NaMgSb in P4/nmm, No. 129 by DFT (PBEsol) (remark: without LO-TO splitting) => highest zone-center phonon 280 cm⁻¹
HfMoWC₂ in R3m, No. 160 by DFT (PBEsol) (remark: without LO-TO splitting) => highest zone-center phonon 611 cm⁻¹
Sr₂Ca₂Bi₂S in I4/mmm, No. 139, -4.5% axial strain along [001] at fixed cross-section by hybrid DFT (HSE06) (remark: without LO-TO splitting) => highest zone-center phonon 390 cm⁻¹
ordered Cd₀.₂₅Zn₀.₇₅O in R3m, No. 160, biaxially strained by -0.8% in the (112̄0) plane by DFT (r2SCAN) (remark: without LO-TO splitting) => highest zone-center phonon 591 cm⁻¹
Ga₄N₂PAs in P3m1, No. 156 by DFT (PBEsol) (remark: without LO-TO splitting) => highest zone-center phonon 599 cm⁻¹
Au₆AgPd in Cmmm, No. 65, keeping the Au₆LiAg lattice by DFT (r2SCAN) (remark: without LO-TO splitting) => highest zone-center phonon 165 cm⁻¹
RhNiAl₂ in Fm3̄m, No. 225 by BEEF-vdW (remark: without LO-TO splitting) => highest zone-center phonon 320 cm⁻¹
PGaO₂S in P4mm, No. 99 by rVV10 (remark: without LO-TO splitting) => highest zone-center phonon 571 cm⁻¹
wolframite-type ScTaO₄, biaxially strained by -0.75% in the (010) plane by DFT (PBEsol) (remark: without LO-TO splitting) => highest zone-center phonon 823 cm⁻¹
Ca₂CoZnO₂Se₂ in P3m1, No. 156 by DFT (r2SCAN) (remark: not the ground state; without LO-TO splitting) => highest zone-center phonon 629 cm⁻¹
HfSnO in P3m1 by r²SCAN+rVV10 (remark: without LO-TO splitting) => highest zone-center phonon 416 cm⁻¹
ordered BCl₁.₅I₁.₅ in Pm, No. 6, at a pressure of 3 GPa by HSE06+D3 (remark: without LO-TO splitting) => highest zone-center phonon 944 cm⁻¹
Al₂C₃N₆ in R3̄c, No. 167 by DFT (r2SCAN) (remark: without LO-TO splitting) => highest zone-center phonon 2319 cm⁻¹
HfAg5 in P4/mmm, +2% biaxial strain in the (001) plane, other dimensions held by DFT (PBEsol) (remark: without LO-TO splitting) => highest zone-center phonon 159 cm⁻¹
Ba₄SrAu₂S₇O in Cm, No. 8, under biaxial strain of +3% in the (100) plane, other dimensions fixed by hybrid DFT (HSE06) (remark: without LO-TO splitting) => highest zone-center phonon 502 cm⁻¹
HfAlC₂ in P4/mmm, No. 123, uniaxially strained by -1.2% along [001] by hybrid DFT (HSE06) (remark: without LO-TO splitting) => highest zone-center phonon 688 cm⁻¹
K2SeS in P63mc, +4.5% biaxial strain in the (0001) plane, other dimensions held by DFT (PBEsol) (remark: without LO-TO splitting) => highest zone-center phonon 354 cm⁻¹
Ta₅Ru in Cmmm, No. 65 by DFT (PBEsol) (remark: without LO-TO splitting) => highest zone-center phonon 201 cm⁻¹
CaHOF in R3m by DFT (PBEsol) (remark: without LO-TO splitting) => highest zone-center phonon 3447 cm⁻¹
Ga₄AlN₄As in I4̄m2, No. 119, at a pressure of 5 GPa by DFT (r2SCAN) (remark: without LO-TO splitting) => highest zone-center phonon 697 cm⁻¹
ordered CdSe₀.₂Te₀.₈ in R3m, No. 160, biaxially strained by -3% in the (0001) plane by hybrid DFT (HSE06) (remark: without LO-TO splitting) => highest zone-center phonon 189 cm⁻¹
NiInCu2 in I-4m2 by DFT (r2SCAN) (remark: without LO-TO splitting) => highest zone-center phonon 229 cm⁻¹
KAsF4 in C2, -0.75% biaxial strain in the (001) plane by DFT (PBEsol) (remark: without LO-TO splitting) => highest zone-center phonon 586 cm⁻¹
CdMoF₆ in R3̄, No. 148, keeping the ZnMoF₆ lattice by SevenNet-0 (machine-learned potential) (remark: without LO-TO splitting) => highest zone-center phonon 589 cm⁻¹
AgAuSn4 in P4/mmm by PET-OMat-S (machine-learned potential) (remark: without LO-TO splitting) => highest zone-center phonon 121 cm⁻¹
RuCd₂ in P4/mmm, No. 123, keeping the RuIn₂ lattice by MACE-MPA-0 (machine-learned potential) (remark: without LO-TO splitting) => highest zone-center phonon 209 cm⁻¹
AuPdAgIn in Pmmm by DFT (r2SCAN) (remark: without LO-TO splitting) => highest zone-center phonon 161 cm⁻¹
In2AlNSb2 in P3m1 by PET-OMat-S (machine-learned potential) (remark: without LO-TO splitting) => highest zone-center phonon 655 cm⁻¹
SbGa₂Al₃As₆ in P3m1, No. 156 by DFT (PBEsol) (remark: without LO-TO splitting) => highest zone-center phonon 355 cm⁻¹
Ti₃IrAgIn₃ in P6̄, No. 174 by DFT (PBEsol) (remark: without LO-TO splitting) => highest zone-center phonon 262 cm⁻¹
CaCdBr2 in R-3m by WC (remark: without LO-TO splitting) => highest zone-center phonon 257 cm⁻¹
BaSr₂As₂ in P3̄m1, No. 164 by DFT (r2SCAN) (remark: without LO-TO splitting) => highest zone-center phonon 158 cm⁻¹